- K2TeS2 [No. 36]: an optimally tuned hybrid with spin-orbit coupling calculated Eg 2.2 eV
- YbTiN2 [R-3m]: PET-OMat thermal pressure coefficient at 300 K from a machine-learning potential 5.52 MPa/K
- Sr2MgCd2 [No. 71]: DFT (r2SCAN) density 4.35 g/cm3, crystal binding energy relative to isolated atoms 1.76 eV atom⁻¹
- LiGe2S [No. 164]: hybrid DFT (HSE06) ΔEf -0.6 eV atom⁻¹
- Li2Mg2In [No. 160]: DFT-PBEsol ΔEf -0.2 eV atom⁻¹
- Ge2BiP3 [No. 62], temperature: 300, bands: hse06, carriers: holes, doping: 19: phonons at Γ and the response to a field (r2SCAN+rVV10) relative permittivity εr (static, AMSET input) 13.6, effective polar optical phonon energy ħω_po 23 meV
- Li2IrPt [P-6m2]: r2SCAN+rVV10 degree of current spin polarization (negative when minority-spin dominated) 0.0 %, root mean square Fermi velocity 7.15 10⁵ m/s, minimum plasma energy ħω_p over all directions 0.87 eV, product of bulk resistivity and electron mean free path 8.9 10⁻¹⁶ Ω m², ρλ along the best axis 6.0 10⁻¹⁶ Ω m², ρ × λ (worst-case axis) 243.3 10⁻¹⁶ Ω m²
- KCa(CO3)F (potassium calcium carbonate fluoride) [No. 187]: DD-r2SCANH calculated Eg 8.8 eV
- FeGa2Te4 [I-4]: r2SCAN+rVV10 density 5.56 g/cm3, formation energy with respect to competing phases 32 meV/atom, crystal binding energy relative to isolated atoms 3.27 eV atom⁻¹
- MgCo6P4 [No. 187]: DFT (r2SCAN) density 6.79 g/cm3, crystal binding energy relative to isolated atoms 4.50 eV atom⁻¹, total density of states (TDOS) at EF 0.40 per eV per atom
- ThTiCl8 [No. 5]: r2SCAN+rVV10 with independent particles and HSE06's gap, where absorption reaches 1 per μm photon energy at which the absorption coefficient reaches 1 μm⁻¹ 3.67 eV
- KGa2Al2 [No. 139]: DFT (r2SCAN) r2SCAN square-wire resistivity ρ (w = 8 nm, T = 300 K) 26.6 micro-ohm cm